Computed values

Formula	Symmetry	Functional	Result
triclinic C23H34O3	No. 1	r2SCAN+rVV10	Bader partial charge averaged over C sites 0.11 e; Bader partial charge averaged over H sites 0.03 e; Bader partial charge averaged over O sites -1.19 e
monoclinic technetium dibromide	No. 12	r2SCAN+rVV10	Bader partial charge averaged over Tc sites 0.83 e; Bader partial charge averaged over Br sites -0.41 e